{"compound": "LaMgNi₂Ge₂", "space_group": "P3̄m1", "method": "r2SCAN", "crystallographic density Dx [g cm⁻³]": 6.69, "energy relative to the most stable decomposition products [meV atom⁻¹]": 14, "crystal binding energy relative to isolated atoms [eV atom⁻¹]": 4.39, "Fermi-level density of states [per eV per atom]": 0.63}
{"compound": "Sc6TeO12", "space_group": "R-3", "method": "r2SCAN", "high-frequency dielectric constant ε∞": 4.34, "frequency of the softest optical mode at the Brillouin-zone center [1/cm]": 154, "highest zone-centre vibrational frequency including the LO shift [1/cm]": 767, "mean wavenumber of the polar vibrational modes [1/cm]": 251}
{"compound": "LaIrGeO", "space_group": "P4/nmm", "method": "r2SCAN", "G [GPa]": 49, "elastic modulus (E) [GPa]": 127}
{"compound": "Tb₂RuPt", "space_group": "P4/mmm", "method": "r²SCAN+rVV10", "crystallographic density Dx [g cm⁻³]": 12.68, "energy relative to the most stable decomposition products [meV atom⁻¹]": -7, "Fermi-level density of states [per eV per atom]": 0.26}